Simulation summary

Formula  Symmetry  Case  Method  Remark  Result
methylated amorphous SiO2 (a model of SiOCH), with 2.8 Si-CH3 and 1.4 OH per nm²  -  reaction O-[C3H9Si]* + RuCp2 → O-Ru(C5H5)* + [C3H9Si]C5H5 (RuCp2 = bis(cyclopentadienyl)ruthenium) at a full inhibitor layer of (dimethylamino)trimethylsilane (bound by SiMe3(NMe2) + H* → SiC3H9* + C2H7N; 0.7 per nm²), 1.45 nm² cell  ωB97M-V//r2SCAN+rVV10  not checked against measurements; one patch of a glass that a learned potential made; the slab may have a lower form  reaction energy (from the separated reactants to the adsorbed products) 2.66 eV; reaction energy (from the separated reactants to the separated products) 3.57 eV
amorphous Al2O3 film surface with an areal OH density of 7.2/nm²  -  reaction O-H* + MoCl5 → O-MoCl4* + HCl at a full inhibitor layer of acetylacetone (enol) (bound by Hacac + OH* → C5H7O2* + H2O; 3.6 per nm²), 1.11 nm² cell  r2SCAN+rVV10  a surface atom is drawn up, over an unknown barrier; an unconfirmed saddle; one patch of a glass that a learned potential made; the slab has a lower form  reacting H-Cl distance at the transition state 1.45 Å; reacting Mo-O distance at the transition state 1.89 Å; reacting O-H distance at the transition state 1.37 Å; reacting Mo-Cl distance at the transition state 2.73 Å
a-InZnO (In:Zn = 2:1)  -  O atom (neighbours In at 2.19 Å (which has 6 O), Zn at 2.21 Å (4 O), In at 2.24 Å (5 O), In at 2.27 Å (6 O), In at 2.41 Å (4 O); 2.98 Å from the defect) at an O vacancy (charge +1; the missing O was bonded to 3 In and 1 Zn; nearest metals In at 1.8 Å, In at 2.2 Å, Zn at 2.2 Å, In at 2.8 Å and In at 3.6 Å)  HSE06 on r2SCAN geometries  not checked against measurements; a learned potential made the glass; it may ionize in a larger cell; this form is never the stable one in HSE06  isotropic ¹⁷O hyperfine coupling -77.0 MHz; principal ¹⁷O hyperfine value (smallest in size) -65.0 MHz; principal ¹⁷O hyperfine value (middle in size) -66.0 MHz; principal ¹⁷O hyperfine value (largest in size) -100 MHz
Cl atom adsorbed on bare NiAl(110)  -  coverage 1.08 per nm²  vdW-DF2  the same calculation in r2SCAN+rVV10 missed its lab check  adsorption energy (negative if bound) -3.01 eV; adsorption energy (against half a free Cl2 molecule) -1.87 eV
adsorbate-free Cu (111) facet  -  surface Cu atom (bonded to 9 Cu, and to Al of the adsorbate; level with the adsorbate-free surface's top heavy atom; one of 3 alike) beside reacted Al2Cl6 (split into Al2Cl5 (on Cu) and Cl (on Cu)), coverage 1.14 per nm²  PBEsol ΔSCF on r2SCAN+rVV10 geometries  its lab check passed, but had no case like this; other products may be lower  core-level Cu 2p3/2 binding energy (from the Fermi level, calibrated to one measured line) 932.82 eV; core-level Cu 2p3/2 binding-energy shift (relative to the substrate's own line) 0.01 eV
O* + NH2* → OH* + NH* on Si-terminated Mo3Si(110)  -  -  r2SCAN+rVV10//rev-vdW-DF2  not checked against measurements  reaction energy (each species adsorbed separately) 0.39 eV
Gd-substituted wurtzite AlN (8.33% cation-site substitution)  -  (0001) film at -2% biaxial strain, one quasi-random Al44Gd4N48 cell, single domain  LDA  the same calculation in r2SCAN+rVV10 missed its lab check  piezoelectric constant d33,f of a clamped film (along its normal) 3.66 pm/V
amorphous HfO2/amorphous In3GaZn2O8 heterostructure  -  O atom (bonded to 1 H at 0.99 Å, 1 Ga at 2.08 Å, 1 In at 2.27 Å and 1 Hf at 2.33 Å; bonded to the added H; 2.0 Å into the amorphous In3GaZn2O8 from the interface) at N on O's site with added H (charge +3; spin moment 1 μB; 1.8 Å into the amorphous In3GaZn2O8 from the interface) in a stack  PBEsol ΔSCF on HSE06 geometries  atoms' shifts narrowly missed their lab check; one small model of the interface; includes a wider rearrangement of the stack; atoms move off their sites; a lower structure may be missing  initial-state part of the O 1s shift (relative to the same atom without the defect) 1.48 eV; final-state (screening) part of the O 1s shift (relative to the same atom without the defect) 0.55 eV
initially bare Al(111), after adsorbing 7.3 Br per nm²  -  reaction Br(g) → Br(surface), 0.83 nm² cell  r2SCAN+rVV10  this method missed its lab check; a rebuilt layer, which a real surface needn't reach  mean reaction energy (from zero up to this coverage) -3.07 eV
beta-Si3N4  P6_3/m  Si-site Pd (Pd_Si), in its lowest form at each charge  HSE06  the supercell may bias an open shell's anisotropy; not checked against measurements  lowest principal value of the elastic dipole (positive if it expands the crystal) (charge -2, Fermi level at the valence band top) 14.0 eV; middle principal value of the elastic dipole (positive if it expands the crystal) (charge -2, Fermi level at the valence band top) 22.5 eV; highest principal value of the elastic dipole (positive if it expands the crystal) (charge -2, Fermi level at the valence band top) 29.5 eV
charge-compensated Y/Sc co-doped polar orthorhombic Hf0.5Zr0.5O2 (Pca2_1) with Y on 3.12% and Sc on 3.12% of cation sites and vacancies on 1.56% of O sites  -  stress-free, one quasi-random Hf15Zr15YScO63 cell  r²SCAN  not checked against measurements  lattice constant a 5.267 Å; lattice constant b 5.061 Å; lattice constant c 5.099 Å
free-standing wz-GaN(10-10) (bulk space group P6_3mc, thickness of 6 cation layers)  -  2×1 cell, with 5 H2O taken up on each face per 33 Å² cell  LDA on r2SCAN+rVV10 geometries  not checked against measurements; some molecules are loosely bound and turn easily; sensitive to the arrangement of H  magnitude of the difference between its faces' vacuum levels 0.02 eV